Formula	Symmetry	Theory	Elastic tensor component C13 [GPa]	Elastic tensor component C33 [GPa]	Elastic tensor component C44 [GPa]	Largest atomic spin magnetic moment [μ_B]	ν_VRH	Polycrystalline longitudinal sound velocity [km s⁻¹]
Hf3 Ir2 Mn3 Ru4	No. 123	PBEsol	187.9	298.0	128.3	3.474	0.307	5.011